Simulation summary

crystal & space group & system & functional & remark & result \\
\hline
K2TaSnO6 & Fm-3m, no. 225 & In-for-Sn substitution (In_Sn), site fraction 1/4 & HISS & - & density of states within about 0.4 eV of the Fermi level 0.483 states/eV per atom \\
Co2Cu5 & R-3m & Ga substituting for Co, 25% Ga & vdW-DF-cx & - & density of states within about 0.4 eV of the Fermi level 0.539 states/eV per atom; spin polarisation near the Fermi level -38.87 %; net spin moment of the cell 4.514 μB; largest spin moment on one atom 1.588 μB \\
Mn6Co5Pt & Immm, no. 71 & - & DFT (r2SCAN) & - & energy of formation -0.2 eV per atom \\
Sr2Pt4NiGe3 & P-4m2, no. 115 & neutral Ni on the Pt site (Ni_Pt) (site 3 of 3), vs. pure elements, 30 atoms/cell & BEEF-vdW & doubtful: it includes the strain energy of another functional's geometry & defect formation energy 0.5 eV \\
TiNbO4 & Pmma & (100) surface, 7.8 Å film & N12 & doubtful: it includes the strain energy of another functional's geometry & surface energy 0.5 J/m² \\
Cu2InFeSe4 & I-42m, no. 121 & Ag-for-Cu substitution (Ag_Cu), site fraction 1/8 & hybrid DFT (HSE06) & - & net spin moment of the cell 19.99 μB; largest spin moment on one atom 3.817 μB \\
TaPd3(10-10) surface & P63/mmc, no. 194 & 14.2 Å thick film & hybrid DFT (HSE06) & - & work function 4.8 eV \\
Rh4CuNi3Al4 & Amm2, no. 38 & - & DFT (PBEsol) & - & volume 15 Å³ per atom \\
Mg2Rh3Si & Cmmm & (010) surface, 12.7 Å film & DFT (r2SCAN) & - & density of states within about 0.2 eV of the Fermi level 0.330 states/eV per atom \\
BaGa3Si & I4mm & neutral Si-on-Ga antisite (4-fold site), 45-atom cell, from the pure elements & r2SCAN+SOC & doubtful: it includes the strain energy of another functional's geometry & defect formation energy 0.7 eV \\
ordered AlP0.25As0.75 & P3m1, no. 156 & - & HISS & - & mean electron mass 0.33 electron masses \\
Cs2NbClI5 & I4mm, no. 107 & Te-for-Cl substitution (Te_Cl), site fraction 1/4 & DFT (PBEsol) & - & density of states within about 0.4 eV of the Fermi level 0.651 states/eV per atom \\